First-principles data

crystal & symmetry & system & theory & remark & result \\
\hline
4H-SiC & P63mc & C on Si's site next to S on C's site, 4H polytype, charge +1, spin 1/2, on the hexagonal site of C and the quasi-cubic site of Si, about Cs symmetry, nucleus: Si with 4 C at 1.87 to 1.95 Å, 3.06 Å from the atom with the most spin, mean of 2 alike & r2SCAN on HSE06 geometries & - & net spin within the atom's Voronoi cell 0.016 electrons \\
monoclinic ZrO2 & P21/c & Ca on Zr's site next to Cl on O's site, charge -2, spin 1/2, on the O site with 3 Zr at a mean 2.09 Å, about C1 symmetry, nucleus: Zr with 7 O at 2.06 to 2.29 Å, 5.56 Å from the atom with the most spin & DD-PBE0 on HSE06 geometries & - & net spin within the atom's Voronoi cell 0.005 electrons \\
monoclinic HfO2 & P21/c & Y on Hf's site next to Y on Hf's site, charge -1, spin 1/2, about C1 symmetry, nucleus: Hf with 7 O at 2.04 to 2.26 Å, 3.89 Å from the atom with the most spin & DD-PBE0 on HSE06 geometries & a lower, rearranged state exists & net spin within the atom's Voronoi cell -0.001 electrons \\
wurtzite AlN & P63mc & Hf on Al's site next to Hf on Al's site, charge +1, spin 1/2, about Cs symmetry, nucleus: Hf with 4 N at 2.03 to 2.08 Å, part of the defect and with the most spin, mean of 2 alike & HSE06 hybrid DFT & - & net spin within the atom's Voronoi cell 0.275 electrons; site-projected net spin of s character (PAW sphere) 0.002 electrons; p-orbital spin population in the atom's PAW sphere 0.014 electrons; d-projected spin magnetization within the atom's PAW sphere 0.146 electrons \\
rutile SnO₂ & - & indium substitutional on tin, charge +1, spin 1, about C2v symmetry, nucleus: Sn with 6 O at 2.00 to 2.17 Å, 2.17 Å from the atom with the most spin, mean of 2 alike & HSE06 hybrid DFT & - & net spin within the atom's Voronoi cell -0.006 electrons; site-projected net spin of s character (PAW sphere) -0.003 electrons; p-orbital spin population in the atom's PAW sphere -0.006 electrons; d-projected spin magnetization within the atom's PAW sphere -0.003 electrons; f-electron spin density integrated over the atomic PAW sphere 0.001 electrons \\
c-Si & - & complex formed by a manganese interstitial defect and substitutional gallium, charge +1, spin 5/2, about C3v symmetry, nucleus: Si with 4 Si at 2.35 to 2.36 Å, 4.62 Å from the atom with the most spin, mean of 3 alike & r2SCAN on HSE06 geometries & - & net spin within the atom's Voronoi cell 0.008 electrons \\
ordered Hf₀.₅Zr₀.₅O₂ & Pc, No. 7 & complex formed by an yttrium substitutional on hafnium and a tantalum substitutional on hafnium, polar orthorhombic phase, Hf and Zr in alternate (001) planes, charge +1, spin 1/2, about C1 symmetry, nucleus: Hf with 7 O at 2.09 to 2.28 Å, 2.12 Å from the atom with the most spin & PBEsol on HSE06 geometries & a lower, rearranged state exists & net spin within the atom's Voronoi cell -0.007 electrons \\
zinc-blende InP & - & complex formed by a hydrogen interstitial defect and a missing indium atom, charge -1, spin 1/2, about Cs symmetry, nucleus: In with 4 P at 2.53 to 2.59 Å, 6.41 Å from the atom with the most spin, mean of 2 alike & r2SCAN on HSE06 geometries & - & net spin within the atom's Voronoi cell 0.007 electrons \\
corundum (Al₂O₃) & - & complex formed by a missing aluminum atom and a silicon substitutional on aluminum, charge -1, spin 1/2, about C1 symmetry, nucleus: Si with 6 O at 1.75 to 1.88 Å, part of the defect, 7.92 Å from the atom with the most spin & PBEsol on HSE06 geometries & - & net spin within the atom's Voronoi cell 0.000 electrons \\
orthorhombic Si₂N₂O & Cmc2₁, No. 36 & complex formed by a phosphorus substitutional on silicon and an aluminum substitutional on silicon, charge +1, spin 1/2, about C1 symmetry, nucleus: P with 1 O at 1.52 Å and 3 N at 1.64 to 1.65 Å, part of the defect, 4.05 Å from the atom with the most spin & PBEsol on HSE06 geometries & - & net spin within the atom's Voronoi cell 0.000 electrons \\
alpha-quartz SiO2 & P3221 & Al on Si's site next to Sn on Si's site, charge +1, spin 1, about C1 symmetry, nucleus: Sn with 4 O at 1.87 to 2.05 Å, part of the defect, 2.05 Å from the atom with the most spin & r2SCAN on HSE06 geometries & HSE06, which gave the structure, may spread the hole too far & net spin within the atom's Voronoi cell -0.008 electrons \\
zinc-blende GaP & F-43m & O on P's site next to Si on Ga's site, charge +1, spin 1/2, about Cs symmetry, nucleus: Si with 1 O at 1.64 Å and 3 P at 2.27 to 2.34 Å, part of the defect, 3.9 Å from the atom with the most spin & HSE06 hybrid DFT & this charge is never the stable one & net spin within the atom's Voronoi cell 0.020 electrons; site-projected net spin of s character (PAW sphere) 0.001 electrons; p-orbital spin population in the atom's PAW sphere 0.007 electrons \\
rutile TiO2 & P42/mnm & F on O's site next to F on O's site, charge +1, spin 1/2, about C1 symmetry, nucleus: Ti with 6 O at 1.86 to 2.03 Å, 2.87 Å from the atom with the most spin & PBEsol on HSE06 geometries & this charge is never the stable one & net spin within the atom's Voronoi cell 0.111 electrons \\
zinc-blende SiGe & F-43m & Pd on Si's site, an ordered alloy, charge +1, spin 1/2, about C3v symmetry, nucleus: Si with 4 Ge at 2.40 Å, 10.02 Å from the atom with the most spin, mean of 3 alike & DD-PBE0 on HSE06 geometries & sensitive to the k-mesh & net spin within the atom's Voronoi cell 0.008 electrons \\